Calculated properties

With r2SCAN+rVV10, we obtain for the band of the O-H stretch of hydrogen-bonded OH bonded to Si (the highest in wavenumber of 3 such; one mode per cell) at the reacting site before the step O-H* + (O)2Hf(NEtMe)2* → (O)3Hf(NEtMe)* + HNEtMe (earlier: Hf(NEtMe)4 binds at O-H and loses NEtMe as HNEtMe, then the grafted group loses NEtMe as HNEtMe to another O-H) on a-SiO2 surface at a coverage of 4.1 OH/nm² (1.5 nm² supercell) (remark: not checked against measurements; one small patch, and a learned potential made the glass) a surface-normal component of the infrared intensity per cell of 3.7 km/mol.
Calculations on the band of the P-H stretch of PH2 bonded to Si (2 modes per cell) at the reacting site after the step PH3(g) → PH2* + H* (at two bonded surface atoms (bare Si and bare Si)) on otherwise H-covered Si(110) (1.3 nm² cell) with GGA-PBEsol (remark: not checked against measurements; the product may have lower forms) yield a surface-normal component of the infrared intensity per cell of 0.7 km/mol.
With rev-vdW-DF2, we obtain for the band of the antisymmetric C-H stretch of CH3 bonded to C (4 modes per cell) at the reacting site after the step O-AlMe(OiPr)* + H2O → O-Al(OH)(OiPr)* + CH4 (earlier: AlMe2(OiPr) monomer binds at O-H and loses Me as CH4) on a-InGaZnO4 surface at a coverage of 6.9 OH/nm² (1.2 nm² supercell) (remark: not checked against measurements; one small patch, and a learned potential made the glass; the product may have lower forms) a surface-normal component of the infrared intensity per cell of 12 km/mol.
With GGA-PBEsol, we obtain for the band of the Si-N stretch of NH2 bonded to Si (mixed with the motion of the slab's own bonds; the higher in wavenumber of 2 such; 2 modes per cell) at the reacting site after the step N-H* + SiMe3(NMe2) → N-SiMe3* + HNMe2 on amorphous Si3N4 surface carrying 4.3 × 10¹⁴ NH2/cm² and 4.3 × 10¹⁴ NH/cm² (1.2 nm² supercell) (remark: not checked against measurements; one small patch, and a learned potential made the glass; the product may have lower forms) a surface-normal component of the infrared intensity per cell of 5.9 km/mol.
With GGA-PBEsol, we obtain for the band of the umbrella of CH3 bonded to O (one mode per cell) at the reacting site before the step OMe* + H* → MeOH (earlier: MeOH dissociates at a bond to H) on bare Ru(0001) surface (1.0 nm² supercell) (remark: not checked against measurements) a surface-normal component of the infrared intensity per cell of 1.6 km/mol.